Computed values

HSE06 run on rhombohedral Li2PaNpO6 [No. 148] finished: theoretical energy gap = 2.9 eV
r2SCAN+rVV10 run on monoclinic Tl2Pb3PaSe6 [No. 12] finished: E_form = -0.9 eV per atom
r2SCAN run on hexagonal HfRuC [No. 189], Ru-99 Mossbauer data finished: Ru isomer shift δ (vs. Ru metal) = -0.31 mm/s, Ru Mössbauer quadrupole coupling constant e²qQ = 0.06 mm/s, Ru-site Vzz = 0.75 ×10²¹ V/m², ruthenium electric field gradient (EFG) asymmetry parameter = 0.64
r2SCAN+rVV10 run on C7H9BrCuN [C2/c] finished: avg. Bader charge (N) = -1.33 e, avg. Bader charge (H) = 0.05 e, avg. Bader charge (Cu) = 0.57 e, avg. Bader charge (C) = 0.13 e, avg. Bader charge (Br) = -0.59 e
r2SCAN run on monoclinic BaYAgO3 [No. 11] finished: hydrostatic pressure coefficient of the energy gap = 28.1 meV/GPa, theoretical hydrostatic deformation potential of the gap (dE_g/dlnV) = -2.51 eV, theoretical aV (lowest direct gap) = -2.60 eV, bulk modulus (K) = 89.0 GPa
r2SCAN run on tetragonal Y2ScAu3 [No. 123] finished: theoretical energy gap = 0.0 eV
r2SCAN run on monoclinic Ba3(PO4)2 [No. 14] finished: elastic stiffness C11 = 54.2 GPa, elastic stiffness C12 = 33.7 GPa, elastic stiffness C13 = 27.9 GPa, elastic stiffness C22 = 71.1 GPa, elastic stiffness C23 = 27.6 GPa, elastic stiffness C33 = 23.6 GPa
r2SCAN run on Dy5Si3C [P63/mcm] finished: dNN(Dy–C) = 2.47 Å, dNN(Dy–Si) = 3.00 Å
r2SCAN run on BaCa5Zn4 [P4/mmm] finished: dNN(Ca–Zn) = 3.16 Å, minimum Ba–Ba interatomic distance = 3.71 Å
r2SCAN+U run on spinel CdCr2O4 [Fd-3m] finished: average volume of cadmium atoms by Bader partitioning = 16.2 Å^3, average volume of chromium atoms by Bader partitioning = 8.0 Å^3, average volume of oxygen atoms by Bader partitioning = 12.0 Å^3
r2SCAN run on monoclinic La2YScO6 [No. 14] finished: dNN(Sc–O) = 2.10 Å, dNN(Y–O) = 2.24 Å, dNN(La–O) = 2.37 Å
r2SCAN shifted to the HSE06 gap run on MgCdS2 [I-42d] finished: RI at 589 nm (polarization ⊥ c) = 2.21, refractive index for 589 nm light polarised parallel to the c-axis = 2.20
r2SCAN+rVV10 shifted to the HSE06 gap run on monoclinic BaMgS2 [No. 14] finished: photon energy at which the direct absorption coefficient reaches 1 μm⁻¹ = 3.71 eV, theoretical absorption onset relative to the band gap = 0.48 eV, photon energy at which the direct absorption coefficient reaches 10 μm⁻¹ = 4.55 eV, 589 nm absorption coefficient due to k-conserving transitions = 0.00 per μm, ideal solar cell efficiency η (thickness L = 0.5 μm, direct absorption) = 0.8 %
r2SCAN + SOC run on ZnIn2Te4 [I-4] finished: r2SCAN-calculated gap including spin-orbit effects = 1.13 eV; vs expt.: band gap = 1.4 eV (indirect, photoconductivity)
r2SCAN+U shifted to the HSE06 gap run on triclinic Ca5FeSi6O18 [No. 2] finished: photon energy at which the direct absorption coefficient reaches 1 μm⁻¹ = 6.16 eV, theoretical absorption onset relative to the band gap = 2.13 eV, photon energy at which the direct absorption coefficient reaches 10 μm⁻¹ = 7.22 eV, 589 nm absorption coefficient due to k-conserving transitions = 0.00 per μm, ideal solar cell efficiency η (thickness L = 0.5 μm, direct absorption) = 0.0 %
r2SCAN run on orthorhombic Mg2Hf3Zr2 [No. 65] finished: Hf 5d orbital occupancy per atom = 3.0, EF-referenced center of mass of the occupied Hf 5d partial DOS = -1.58 eV, Zr 4d orbital occupancy per atom = 3.3, EF-referenced center of mass of the occupied Zr 4d partial DOS = -1.38 eV
r2SCAN+rVV10 run on monoclinic Cs2Pb2PaS6 [No. 12] finished: Pa 5f orbital occupancy per atom = 1.6, EF-referenced center of mass of the occupied Pa 5f partial DOS = -1.27 eV, S 3p orbital occupancy per atom = 4.6, EF-referenced center of mass of the occupied S 3p partial DOS = -1.79 eV
r2SCAN+U run on orthorhombic Ba2YCu2CoO7 [No. 47] finished: elastic stiffness C11 = 250 GPa, elastic stiffness C12 = 122 GPa, elastic stiffness C13 = 62.4 GPa, elastic stiffness C22 = 277 GPa, elastic stiffness C23 = 65.6 GPa, elastic stiffness C33 = 140 GPa
r2SCAN run on trigonal KMnRuO6 [No. 149] finished: separation of the two highest valence bands in the VBM spin channel = 0.04 eV
r2SCAN+rVV10 shifted to the HSE06 gap run on tetragonal Tl2RuCl6 [No. 139] finished: refractive index extrapolated to infinite wavelength = 2.25, electronic dielectric constant = 5.07, index of refraction at 589 nm = 2.54, Δn(λ → ∞) = 0.116, birefringence (λ = 589 nm) = 0.225, photon energy at which the direct absorption coefficient reaches 1 μm⁻¹ = 1.58 eV
r2SCAN shifted to the HSE06 gap run on tetragonal LuSb2O4I [No. 123] finished: theoretical absorption onset relative to the band gap = 0.69 eV, photon energy at which the direct absorption coefficient reaches 10 μm⁻¹ = 2.76 eV, 589 nm absorption coefficient due to k-conserving transitions = 0.49 per μm, ideal solar cell efficiency η (thickness L = 0.5 μm, direct absorption) = 11.9 %
r2SCAN+U shifted to the HSE06 gap run on monoclinic RbCeCoO4 [No. 11] finished: photon energy at which the direct absorption coefficient reaches 1 μm⁻¹ = 3.18 eV, theoretical absorption onset relative to the band gap = 0.02 eV, photon energy at which the direct absorption coefficient reaches 10 μm⁻¹ = 3.39 eV, 589 nm absorption coefficient due to k-conserving transitions = 0.00 per μm, ideal solar cell efficiency η (thickness L = 0.5 μm, direct absorption) = 2.9 %
r2SCAN+rVV10 run on Ba3ScBi3 [P21/c] finished: density-of-states mass of conduction electrons = 3.9 mₑ, NC (300 K) = 1.9e+20 cm^-3, gap to the next-higher conduction band = 0.00 eV, hole mass = 1.4 mₑ, hole density-of-states effective mass = 2.2 mₑ, effective density of states at the valence band edge at 300 K = 8.1e+19 cm^-3
r2SCAN+rVV10 run on monoclinic TlAcMnSe3 [No. 11] finished: cell volume per atom = 32 Å³/atom